DFT results

Br6Ge2Pb (C2/m); LDA (remark: doubtful: it relaxed to a cell whose proportions differ from the given one's by over 8%); incompressibility: 12 GPa
Mg-Zn-In compound Mg2ZnIn (Cmmm), lattice fixed to that of Mg2AuIn; vdW-DF3-opt1; near-Fermi-level density of states (DOS, window half-width ≈ 0.2 eV): 0.388 states/eV per atom
palladium germanide Pd5Ge (C2/m); vdW-DF3-opt1 (remark: doubtful: it includes the strain energy of another functional's geometry); formation enthalpy: -0.28 eV/atom
Hg2MgPbS2Te2 (C2); PBEsol (remark: doubtful); harmonic mean of the directional hole effective masses: 1.653 m_0
Ti5Mo3 (Im-3m); PBEsol; incompressibility: 168 GPa
Mg2ZnBN3 (P63/mmc); PET-OMat-S (machine-learned potential); second-order elastic constant C44: 26.45 GPa; νH: 0.329; vL (polycrystal): 7.202 km/s; vt (polycrystal): 3.638 km/s; Debye temperature ΘD from the average sound velocity: 524.6 K
strontium calcium hafnium nitride SrCaHf2N4 (P4mm), +0.8% biaxial strain parallel to (001); PET-OMAD-S (machine-learned potential); atomic volume: 16.0 Å³ per atom
MoCu2 (R-3m); LDA; near-Fermi-level density of states (DOS, window half-width ≈ 0.2 eV): 0.646 states/eV per atom; average band velocity magnitude at EF: 5.834 10⁵ m/s
L12 Fe3Pt, -1.2% biaxial strain parallel to (110); PBEsol (remark: without LO-TO splitting); highest-frequency Γ mode without LO–TO splitting: 301 cm-1
Al-Nb-Ru compound AlNb2Ru3 (P4/mmm); PBEsol; incompressibility: 244 GPa
Ce-Ir-Ga compound CeIrGa3 (Fmm2); HISS; calculated band gap Eg: 0.00 eV
Zr2Ta2CoIrSi4 (C222); PBEsol+DMFT; largest lasting magnetic moment of any d shell in the paramagnetic regime: 0.506 μB; largest instantaneous d-electron local moment: 1.481 μB; mass enhancement m*/m: 1.221
HfGe2 (Cmcm), -1.5% biaxial strain in the (001) plane; PET-MAD-S 1.6 (machine-learned potential) (remark: without LO-TO splitting); highest-frequency Γ mode without LO–TO splitting: 245 cm-1
Al5AsSb4 (R3m); MACE-MPA-0 (machine-learned potential); atomic volume: 28.5 Å³ per atom
Al2AsGaP2 (I-4m2); PBEsol; highest Γ-point phonon frequency of the simulation cell: 438.1 cm-1
zirconium niobium nitride ZrNb2N (P4/nmm); PET-OMat-S (machine-learned potential); lowest ω_opt(Γ) (< 0 if imaginary): 77.67 cm-1
GaN2STi4 (P-6m2), lattice fixed to that of Ti4GaC2S; AM05; near-Fermi-level density of states (DOS, window half-width ≈ 0.2 eV): 0.522 states/eV per atom
lanthanum gallium selenide LaGaSe2 (Pmc2_1); PBEsol (remark: doubtful); low-frequency dielectric constant: 22.6
MoPdGe (P-62m); PBEsol; atomic volume: 14.9 Å³ per atom
Ba2BrClO2Zn (Cm); HSE06; highest Γ-point phonon frequency of the simulation cell: 694.4 cm-1; ΔE_mix vs. C2/m Ba2ZnO2Cl2 and C2/m Ba2ZnO2Br2: 3.653 meV/atom
As3GaIn4Sb2 (R3m), +1% biaxial strain parallel to (11-20); PET-OMAD-S (machine-learned potential) (remark: without LO-TO splitting); highest-frequency Γ mode without LO–TO splitting: 213 cm-1
indium gallium phosphide InGa2P3 (Imm2); PBEsol; isotropic shear modulus μ (Hill approximation): 44.63 GPa; Young's modulus (Voigt–Reuss–Hill average): 112.4 GPa; νH: 0.260; HV (empirical estimate): 6.739 GPa; vL (polycrystal): 5.575 km/s
CN5Ta5W (P3m1); PBEsol; incompressibility: 358 GPa
C2SiTiW2 (Amm2); MACE-MPA-0 (machine-learned potential); lowest ω_opt(Γ) (< 0 if imaginary): 58.50 cm-1